Calculated properties

LiScPb₂O₆ (P-31m, No. 162) / MACE-MPA-0 (machine-learned potential) / lowest optical phonon at the zone centre (negative if imaginary): 45.06 cm⁻¹
SrZrN₂ (R-3m, No. 166) / PBEsol / lowest optical phonon at the zone centre (negative if imaginary): 101.7 cm⁻¹
Pt₃AgNi₄ (P2/m, No. 10) / PET-OMat-S (machine-learned potential) / lowest optical phonon at the zone centre (negative if imaginary): 61.86 cm⁻¹
V2RuNi3 (P4/mmm) / r2SCAN / lowest optical phonon at the zone centre (negative if imaginary): 101.3 cm⁻¹
CoNiAl6 (R3m) / SevenNet-0 (machine-learned potential) / lowest optical phonon at the zone centre (negative if imaginary): 46.61 cm⁻¹
Ca₂OsBiO₆ (R-3, No. 148) / MACE-MPA-0 (machine-learned potential) / lowest optical phonon at the zone centre (negative if imaginary): 103.0 cm⁻¹
Pt₂NiPdTe₈ (P-1, No. 2) / rVV10 / lowest optical phonon at the zone centre (negative if imaginary): 59.44 cm⁻¹
AlPTe2Se2 (P1) / MACE-MPA-0 (machine-learned potential) / lowest optical phonon at the zone centre (negative if imaginary): 44.43 cm⁻¹
Hf3Nb2C3N2 (I4/mmm) / SevenNet-0 (machine-learned potential) / lowest optical phonon at the zone centre (negative if imaginary): 70.54 cm⁻¹
Zn₃Hg₅Se₄Te₄ (P3m1, No. 156), Cm site ordering, fraction of unlike pairs = 50% / Stillinger-Weber (force field) / lowest optical phonon at the zone centre (negative if imaginary): 47.32 cm⁻¹
TaPd₂Ni (I4/mmm, No. 139) / PBEsol / lowest optical phonon at the zone centre (negative if imaginary): 137.7 cm⁻¹
TaPdAg (I4mm) / PBEsol / lowest optical phonon at the zone centre (negative if imaginary): 120.7 cm⁻¹
Hf₃Zr₃AgSb₂ (P-62m, No. 189) / PET-OMat-S (machine-learned potential) / lowest optical phonon at the zone centre (negative if imaginary): 82.96 cm⁻¹
PbGeBr4 (C2/m) / rVV10 / lowest optical phonon at the zone centre (negative if imaginary): -39.37 cm⁻¹
Ca₂MgSbBi (Cmc2₁, No. 36) / MACE-MPA-0 (machine-learned potential) / lowest optical phonon at the zone centre (negative if imaginary): 45.50 cm⁻¹
urea (CH₄N₂O), at 6 gigapascals / r2SCAN+D3(BJ) / lowest optical phonon at the zone centre (negative if imaginary): -51.86 cm⁻¹
Hf₃Sn (Pm-3n, No. 223) / PBEsol / lowest optical phonon at the zone centre (negative if imaginary): 71.79 cm⁻¹
CaSrSTe (R3m, No. 160) / PET-MAD-S 1.6+D3(BJ) (machine-learned potential) / lowest optical phonon at the zone centre (negative if imaginary): 110.2 cm⁻¹
Ti₂Co₂Pd₂GaAl (P-4m2, No. 115) / PET-OMat-S (machine-learned potential) / lowest optical phonon at the zone centre (negative if imaginary): 85.20 cm⁻¹
Pd₂Co₃In₂ (C2/m, No. 12) / MACE-MPA-0 (machine-learned potential) / lowest optical phonon at the zone centre (negative if imaginary): 60.65 cm⁻¹
FeIr4Zn2Sn (P4/mmm) / LDA / lowest optical phonon at the zone centre (negative if imaginary): 73.61 cm⁻¹
Zr₃CP (Cmcm, No. 63) / PET-OMAD-S (machine-learned potential) / lowest optical phonon at the zone centre (negative if imaginary): 127.2 cm⁻¹
NdScOS₂ (P4/nmm, No. 129) / MACE-MPA-0 (machine-learned potential) / lowest optical phonon at the zone centre (negative if imaginary): 47.85 cm⁻¹
CrRuCo4Al2 (R-3m) / SevenNet-0 (machine-learned potential) / lowest optical phonon at the zone centre (negative if imaginary): 101.6 cm⁻¹
VWSi2C4 (P3m1) / PET-OMAD-S (machine-learned potential) / lowest optical phonon at the zone centre (negative if imaginary): 82.49 cm⁻¹
Mg₃CoO₄ (Cmmm, No. 65) / MACE-MPA-0 (machine-learned potential) / lowest optical phonon at the zone centre (negative if imaginary): 150.8 cm⁻¹
RuCo3GeSi3 (R3) / PET-OMat-S (machine-learned potential) / lowest optical phonon at the zone centre (negative if imaginary): 143.9 cm⁻¹
BaBi₂ (P2₁/m, No. 11) / PBEsol / lowest optical phonon at the zone centre (negative if imaginary): 30.13 cm⁻¹
Ti₃SiC (Pm-3m, No. 221) / SevenNet-l3i5 (machine-learned potential) / lowest optical phonon at the zone centre (negative if imaginary): 112.7 cm⁻¹
Pd8HgGe2 (C2/m) / MACE-MPA-0 (machine-learned potential) / lowest optical phonon at the zone centre (negative if imaginary): 53.85 cm⁻¹
SrSnF₆ (R-3m, No. 166) / MACE-MPA-0 (machine-learned potential) / lowest optical phonon at the zone centre (negative if imaginary): -46.77 cm⁻¹
Ta₂Cr₃Ni (R-3m, No. 166) / PET-OMat-S (machine-learned potential) / lowest optical phonon at the zone centre (negative if imaginary): 136.9 cm⁻¹